First-principles data

With DFT (PBEsol), we obtain for tetragonal Pd$_{4}$Ti in I4/m, tetragonal (in the TiCu$_{4}$ lattice) a phonon-limited in-plane resistivity ρ$_{ab}$ at 300 K of 34.10 uOhm cm, a c-axis resistivity due to electron-phonon scattering at 300 K of 33.29 uOhm cm, an electron-phonon coupling constant λ of 0.291 and an electron mean free path at 300 K of 4.856 nm. Calculations on SrYZn2Ga2 in P-3m1 with HSE06 hybrid DFT yield a computed energy band gap of 0.0 eV. Calculations on CsMgBeI5 in P1 with PET-MAD-S 1.6 (machine-learned potential) (remark: without LO-TO splitting) yield a maximum zone-center phonon frequency (no LO-TO splitting) of 480 cm^-1. With BLYP, we obtain for tetragonal GaZn$_{2}$V in P4/mmm, tetragonal a cell volume per atom of 15 Å³/atom. Calculations on rhombohedral AlCdF$_{6}$ in R$\bar{3}$, rhombohedral with DFT (PBEsol) yield a ΔH$_{f}$ of -2.5 eV atom⁻¹. With DFT (PBEsol), we obtain for monoclinic ordered SiTe$_{0.5}$S$_{1.5}$ in C2, monoclinic a hole conductivity effective mass (directional harmonic mean) of 1.251 m0, a Hill shear modulus of 16.21 GPa, an isotropic Young's modulus in the Voigt–Reuss–Hill (VRH) scheme of 39.60 GPa, a frequency of the highest optical mode at Γ in the computed cell of 518.7 cm^-1, a formation energy referenced to the I$\bar{4}$2d phases of SiS$_{2}$ and SiTe$_{2}$ of 26.71 meV per atom and a ν (Hill average) of 0.222. With r²SCAN+D3(BJ)-ATM, we obtain for monoclinic K$_{2}$HSeI in P2$_{1}$/m, monoclinic a hole conductivity effective mass (directional harmonic mean) of 1.518 m0 and a frequency of the highest optical mode at Γ in the computed cell of 2363 cm^-1. Calculations on BaMg2In2 in I4/mmm with DFT-LDA yield a lowest optical phonon frequency at Γ (imaginary shown as negative) of 70.91 cm^-1. With PET-OMat-S (machine-learned potential), we obtain for InGa2BP4 in R3m (+1% biaxial strain in the (0001) plane) a cell volume per atom of 20 Å³/atom. With AK13, we obtain for cubic Ca$_{4}$Po$_{3}$Te in Pm$\bar{3}$m, cubic a direction-averaged optical dielectric constant of 6.000, a directionally averaged long-wavelength refractive index of 2.449 and a birefringence (n$_{e}$ − n$_{o}$) of 0.000. Calculations on Si3C2 in Cm (+1.6% biaxial strain in the (001) plane) with PET-OMAD-S (machine-learned potential) (remark: without LO-TO splitting) yield a maximum zone-center phonon frequency (no LO-TO splitting) of 971 cm^-1. Calculations on trigonal VBaSbO$_{6}$ in P312, trigonal with PET-OMAD-S (machine-learned potential) yield a lowest optical phonon frequency at Γ (imaginary shown as negative) of 63.14 cm^-1.